Calculated properties

r2SCAN+rVV10 predicts that KSbTe$_{2}$ (R$\bar{3}$m) has a net magnetic moment of 0.00 μB per atom.
time-dependent LDA gives Os2B (P63/mmc) a main peak of electron energy loss by TDDFT of 30.7 eV.
HSE06 gives BiGa4AsTe4 (P3m1) a calculated band gap of 0.45 eV.
r2SCAN, for the best-conducting or the mean polarisation predicts that BaCd$_{2}$Pb$_{2}$ (I4/mmm) has an energy of the lowest plasmon for the best-conducting or the mean polarisation of 9.59 eV.
r2SCAN predicts that Ca$_{2}$CuN$_{2}$ (I4/mmm) (remark: the magnetic order is undecided) has a largest atomic moment of 0.27 μB, a magnetisation of 0.15 T, a size of the spin polarisation at Fermi level of 80 % and a lead of parallel spins over the best other order of 3 meV per magnetic atom.
PBEsol gives TiTa$_{2}$NbB$_{4}$ (Pmm2) a ratio of the highest to the lowest resistivity by direction of 2.08, a phonon-limited resistivity at 300 K along the best direction of 8.44 μΩ cm, a resistivity at 300 K of a square wire 8 nm wide of 23.5 μΩ cm, a Drude lifetime of the electrons at 300 K of 25.9 fs, a plasma energy in PBEsol of 3.91 eV and a phonon-limited resistivity at 77 K by Ziman's formula of 0.92 μΩ cm.
r2SCAN gives Li$_{2}$HfN$_{2}$ (P$\bar{3}$m1) a hole mass in the heaviest direction of 3.24 mₑ, a holes' distance to the next band at their edge of 0.00 eV, an electrons' least distance to the next band, among the states near their edge of 2.62 eV, a holes' least distance to the next band, among the states near their edge of 0.00 eV, a distance from the electrons' edge to the other spin's of 0.00 eV and a distance from the holes' edge to the other spin's of 0.00 eV.
HSE06 predicts that LiGeCl$_{3}$ (R$\bar{3}$) has a calculated band gap of 4.67 eV.